Simulation summary

Calculations on Mg4Bi2N in I4/mmm, tetragonal with LAK yield a density of states within about 0.2 eV of the Fermi level of 0.352 states/eV per atom.
With PBEsol+SOC, we obtain for CrSi2 in P4/mmm (remark: not the ground state) a density of states within about 0.2 eV of the Fermi level of 0.617 states/eV per atom, a largest spin moment on one atom of 1.426 μB and a largest orbital moment on one atom, in size of 0.001 μB.
Calculations on CrPt6P in P4/mmm, tetragonal with PBEsol yield a density of states within about 0.2 eV of the Fermi level of 1.154 states/eV per atom, a spin polarisation near the Fermi level of 37.73 % and a largest spin moment on one atom of 2.749 μB.
With PBEsol, we obtain for Na2AgAuSe2 in P-6m2, hexagonal a density of states within about 0.2 eV of the Fermi level of 0.040 states/eV per atom, an elastic constant C11 of 92.29 GPa, an elastic constant C12 of 92.66 GPa, an elastic constant C13 of 16.45 GPa, an elastic constant C33 of 28.09 GPa and an elastic constant C44 of 9.22 GPa.
With PBEsol, we obtain for V3B4 in Immm, orthorhombic a density of states within about 0.2 eV of the Fermi level of 0.403 states/eV per atom.
With PBEsol, we obtain for Pb2CdZnSe4 in Pmmm, orthorhombic a density of states within about 0.2 eV of the Fermi level of 0.202 states/eV per atom.
Calculations on BaHgZn2 in R3m with HSE06 yield a density of states within about 0.2 eV of the Fermi level of 0.608 states/eV per atom and a mean Fermi velocity of 5.022 10⁵ m/s.
Calculations on Hf2TaVGe2 in Immm with MN15-L yield a density of states within about 0.2 eV of the Fermi level of 0.426 states/eV per atom.
Calculations on CrRh3 in Pm-3m, cubic (+3.6% uniaxial strain along [111], other dimensions held) with PBEsol yield a density of states within about 0.2 eV of the Fermi level of 0.978 states/eV per atom, a mean Fermi velocity of 4.678 10⁵ m/s, a spin polarisation near the Fermi level of 37.52 %, a largest spin moment on one atom of 1.815 μB, an energy relative to the unstrained cell of 27.03 meV/atom and a uniaxial stress, positive in tension of 17.67 GPa.
With PBEsol, we obtain for PbGe3 in R3m, rhombohedral a density of states within about 0.2 eV of the Fermi level of 0.131 states/eV per atom.
With LDA, we obtain for ZrCo2Ga Heusler alloy (+2% biaxial strain in the (001) plane) a density of states within about 0.2 eV of the Fermi level of 0.841 states/eV per atom, a mean Fermi velocity of 2.512 10⁵ m/s, a spin polarisation near the Fermi level of 1.54 % and a largest spin moment on one atom of 0.179 μB.
Calculations on TiFe3Al2 in P4/mmm, tetragonal with MN15-L (remark: doubtful) yield a density of states within about 0.2 eV of the Fermi level of 0.769 states/eV per atom and a largest spin moment on one atom of 2.378 μB.
Calculations on ScPtAu2 in P4/mmm with HSE06 yield a density of states within about 0.2 eV of the Fermi level of 0.554 states/eV per atom and a mean Fermi velocity of 4.746 10⁵ m/s.
Calculations on Au4MnTe4 in I-42m, tetragonal with AM05 yield a density of states within about 0.2 eV of the Fermi level of 0.424 states/eV per atom, a spin polarisation near the Fermi level of 29.14 % and a largest spin moment on one atom of 3.879 μB.
With HSE06, we obtain for Hf4IrRhCo2 in Amm2, orthorhombic a density of states within about 0.2 eV of the Fermi level of 0.307 states/eV per atom.
With optB88-vdW, we obtain for AgHfBi2Te4 in P2/m (at 2 GPa) a density of states within about 0.2 eV of the Fermi level of 0.826 states/eV per atom.